NbTe₄(100) (P4/mcc) on MoS₂(0001) (P6₃/mmc), fit 2
functional: r2SCAN+rVV10
shortest distance across: 3.40 Å
interface dipole: -0.150 eV

Pb(111) (Fm-3m) on Li₂O(111) (Fm-3m)
functional: r2SCAN+rVV10
shortest distance across: 3.01 Å
interface dipole: 0.834 eV

Al(111) (Fm-3m) on Lu₂Sn₂O₇(110) (Fd-3m)
functional: r2SCAN+rVV10
shortest distance across: 1.76 Å
interface dipole: -0.770 eV

Pd₅B₂(100) (C2/c) on SiC(110) (F-43m)
functional: r2SCAN+rVV10
shortest distance across: 1.52 Å
interface dipole: -0.231 eV